Calculated properties

PBE+D3(BJ) predicts that a sheet of WMo2S6 in Cm (1 layer) has a VBM depth below vacuum of 5.81 eV. DFT-PBEsol predicts that a neutral nitrogen monovacancy (next to 3 Ge) in rhombohedral ordered Ge1.5Si1.5N4 in No. 146 (28-atom cell) has a total spin moment ms of the cell of 0.926 Bohr magnetons and a largest on-site spin moment of 0.113 Bohr magnetons. DFT-r2SCAN gives Ga4AlAs5 in Imm2 a ρ of 4.960 g/cm3, an average nearest-neighbour interatomic distance of 2.453 Å, a cell length a of 4.012 Å, a b lattice parameter of 20.04 Å, a lattice parameter c of 5.666 Å and a mean separation ⟨d⟩ between arsenic and its 4 closest neighbors of 2.455 Å. DFT-PBEsol predicts that the (10-10) surface of WTeO6 in R-3 (5.9 Å film) has a surface energy γ of 0.80 J/m2. PBE+D3 predicts that a (110) slab of InP (indium(III) phosphide) (about 8 Å thick) has a conduction band minimum below the vacuum level of 3.98 eV. PET-OMat-S (machine-learned potential) predicts that cubic W3Ag in No. 221 has an enthalpy of formation of 0.53 eV atom⁻¹. MACE-MPA-0 (machine-learned potential) gives hexagonal Nb3CN2 in No. 187 a bulk modulus B0 of 336 GPa. PET-OMAD-S+D3(BJ) (machine-learned potential) gives WMoSTe2Se in Pmn21 an enthalpy of formation of -0.48 eV atom⁻¹. DFT-PBE predicts that trigonal SrGaSiH(11-20) in No. 156 (4.2 Å film) has a surface energy γ of 0.77 J/m2. DFT-PBE predicts that rhombohedral In3Al2As4Sb(11-20) in No. 160 (8.6 Å film) has a surface energy γ of 0.41 J/m2. optB88-vdW gives monoclinic TiMoSi2(100) in No. 11 (9.7 Å film) an E_vac − EF of 4.00 eV. PBE+D3(BJ) gives HfSe2 in P63/mmc a volume of 24.3 Å³/atom. PBE0@PBE gives tetragonal ordered NaBr0.5Cl0.5(110) in No. 123 (5.8 Å film) a VBM depth below vacuum of 8.03 eV. WC predicts that orthorhombic TaWN2(100) in No. 31 (9.2 Å film) has a N(E) within ~0.2 eV of EF of 0.395 states/eV per atom. DFT-PBEsol predicts that the (110) surface of chalcopyrite AgGaSe2 in I-42d (4.2 Å film) has a conduction band minimum below the vacuum level of 3.79 eV. DFT-PBE gives sulfur on the selenium site in kieserite-type MgH2SeO5 (1 in 4) a calculated widest band gap in the vicinity of the Fermi level of 3.537 eV and a calculated electronic gap between occupied and empty levels of 3.537 eV. DFT-r2SCAN predicts that the (11-20) surface of CdGa4As4S in R3m (8.0 Å film) has a VBM depth below vacuum of 5.39 eV. DFT (LDA) predicts that tellurium-I(10-11) (8.5 Å film) has a surface energy γ of 0.43 J/m2. DFT-r2SCAN gives fcc zirconium(111) (5.1 Å film) a surface energy γ of 1.59 J/m2. When Zr (α (hcp), P63/mmc) is measured, the mean surface energy is 1.9 J/m². DFT-HSE06 gives a (110) slab of cubic CdO (cadmium(II) oxide) in No. 216 (5.4 Å film) a calculated band gap of 1.95 eV. Experiment gives bulk CdO (Fm-3m) an optical gap of 2.1 eV (mostly optical data, may exceed electronic gap). DFT-PBE gives silicon on the gallium site in trigonal InGaSc2N4 in No. 156 (1 in 4) (remark: doubtful: it includes the strain energy of another functional's geometry) a substitutional energy of -0.07 eV. DFT-PBE predicts that MnFeS2O8 in C2/m has a volume of 12.2 Å³/atom. PBEsol+D3(BJ) gives monoclinic Sn2SiGeO8 in No. 6 (remark: doubtful: it includes the strain energy of another functional's geometry) an enthalpy of formation of -1.98 eV atom⁻¹. HSE06@PBE predicts that a 2D slab of monoclinic ordered Mg0.5Zn0.5Cl2 in No. 10 (2 layers) has a VBM depth below vacuum of 8.95 eV.